Calculated properties

| compound | symmetry | case | functional | remark | result |
|---|---|---|---|---|---|
| PtCu4 | Immm, no. 71 | - | DFT-PBEsol | - | density of electronic states g(E) within roughly 0.2 eV on either side of the Fermi level 0.365 states/eV per atom |
| PtNiGeSi | - | (110) surface slab, t_film ≈ 7 Å, surface ∥ parent {110}_tet | DFT-PBE | doubtful | density of electronic states g(E) within roughly 0.2 eV on either side of the Fermi level 0.305 states/eV per atom |
| CrB-type YGe | Cmcm, no. 63 | (010) facet, 21.5-Å-thick slab | DFT-PBE | - | density of electronic states g(E) within roughly 0.2 eV on either side of the Fermi level 0.545 states/eV per atom |
| MoAl5 | P6322 | (10-10) surface, 12.7 Å film | DFT-r2SCAN | - | density of electronic states g(E) within roughly 0.2 eV on either side of the Fermi level 0.336 states/eV per atom |
| TiNb2CN2 | I4mm, no. 107 | - | rev-vdW-DF2 | - | density of electronic states g(E) within roughly 0.2 eV on either side of the Fermi level 0.407 states/eV per atom |
| ThCu2Si2 | P4/nmm, no. 129 | - | DFT-r2SCAN | - | density of electronic states g(E) within roughly 0.2 eV on either side of the Fermi level 0.248 states/eV per atom |
| NaIn2 | P6/mmm, no. 191 | (10-11) facet, 8.3-Å-thick slab | DFT-r2SCAN | - | density of electronic states g(E) within roughly 0.2 eV on either side of the Fermi level 0.492 states/eV per atom |
| hexagonal close-packed ruthenium | - | (0001) facet, 12.9-Å-thick slab | WC | - | density of electronic states g(E) within roughly 0.2 eV on either side of the Fermi level 1.024 states/eV per atom |
| AgCu2Sn | Pmmn | - | DFT-PBE | - | density of electronic states g(E) within roughly 0.2 eV on either side of the Fermi level 0.259 states/eV per atom |
| TaNb5P6 | Imm2, no. 44 | (010) facet, 5.0-Å-thick slab | DFT-r2SCAN | - | density of electronic states g(E) within roughly 0.2 eV on either side of the Fermi level 0.837 states/eV per atom |
| Al2CS | R-3m, no. 166 | (11-20) facet, 4.8-Å-thick slab | PBE+D4 | - | density of electronic states g(E) within roughly 0.2 eV on either side of the Fermi level 0.258 states/eV per atom |
| YTiSi | P4/nmm, no. 129 | (100) facet, 6.1-Å-thick slab | DFT-PBE | - | density of electronic states g(E) within roughly 0.2 eV on either side of the Fermi level 1.014 states/eV per atom; spin polarization near the Fermi level 5.49 %; largest local spin magnetic moment μ_spin 0.408 μ_B |